When off-center C on Al's site in RhAl (space group Pm-3m) is calculated with r²SCAN (remark: it's magnetic in only some functionals), the defect relaxation volume (216-site supercell) is -0.1 Å3, the minimum interatomic distance between the defect atom and Al is 2.03 angstrom, the Δr(C), displacement of the defect atom from the site centre is 1.15 angstrom, the Bader charge on the C point-defect atom is -0.96 e and the m_loc(C defect), sign relative to the total moment of the cell is 0.44 Bohr magnetons.

We ran r²SCAN on Nb on Ti's site in C54 TiSi2 (space group Fddd) (remark: not checked against measurements) and found that its relaxation volume is 1.8 Å3, its strain derivative of the formation energy under tensile biaxial strain in the (001) plane is -31 meV/% and its slope of defect formation energy vs. axial tensile strain, uniaxial stress in the [100] direction is -17 meV/%.

When P incorporated on the Si sublattice in fluorite-type CoSi2 (space group Fm-3m, no. 225) is calculated with RPBE (remark: not checked against measurements), the relaxation volume is -1.0 Å3, the strain derivative of the formation energy under tensile biaxial strain in the (001) plane is 8 meV/% and the slope of defect formation energy vs. axial tensile strain, uniaxial stress in the [100] direction is 3 meV/%.

When Mn on Ag's site in Ag (space group Fm-3m) is calculated with RPBE (remark: the same calculation in PBEsol missed its lab check), the relaxation volume is -2.4 Å3, the strain derivative of the formation energy under tensile biaxial strain in the (111) plane is 13 meV/% and the slope of defect formation energy vs. axial tensile strain, uniaxial stress in the [100] direction is 2 meV/%.

When Sb incorporated on the Ga sublattice in GaN (ground-state structure at each charge state q) is calculated with HSE06 (remark: not checked against measurements), the relaxation volume in charge state +1 with the Fermi level at the valence band maximum is 10.1 Å3, the relaxation volume in charge state +1 with the Fermi level at the conduction band minimum is 16.2 Å3, the change in formation energy per unit tensile biaxial strain in the (001) plane for charge state +1 with the Fermi level at the valence band maximum is -201 meV/% and the dE_f/dε (uniaxial stress ∥ [100], tensile ε > 0, q = +1, EF = E_VBM) is -68 meV/%.

When P incorporated on the C sublattice complexed with O incorporated on the C sublattice in 4H-SiC (ground-state structure at each charge state q) is calculated with DD-r2SCAN (remark: the pair may not be bound; not checked against measurements), the relaxation volume in charge state +3 with the Fermi level at the valence band maximum is 11.3 Å3, the relaxation volume in charge state +3 with the Fermi level at the conduction band minimum is 12.7 Å3, the change in formation energy per unit tensile biaxial strain in the (001) plane for charge state +3 with the Fermi level at the valence band maximum is -449 meV/%, the rate of change of the formation energy with uniaxial-stress tensile strain along [100], q = +3, Fermi energy at the valence band edge, lowest value over orientations is -198 meV/% and the max ∂E_form/∂ε for [100] uniaxial stress, tension positive, maximum taken over orientations, charge state q = +3, εF = VBM is -143 meV/%.

We ran HSE06 on Au at an interstitial site in beta-Si3N4 (in the lowest-lying minimum on its diffusion path) (remark: not checked against measurements) and found that its relaxation volume in charge state +1 with the Fermi level at the valence band maximum is 4.7 Å3 and its relaxation volume in charge state +1 with the Fermi level at the conduction band minimum is 6.9 Å3.

We ran HSE06 on F at an interstitial site in Ge (ground-state structure at each charge state q) and found that its relaxation volume in charge state -1 with the Fermi level at the valence band maximum is 6.2 Å3, its relaxation volume in charge state -1 with the Fermi level at the conduction band minimum is -2.0 Å3, its change in formation energy per unit tensile biaxial strain in the (001) plane for charge state -1 with the Fermi level at the valence band maximum is -37 meV/% and its dE_f/dε (uniaxial stress ∥ [110], tensile ε > 0, q = -1, EF = E_VBM) is -18 meV/%.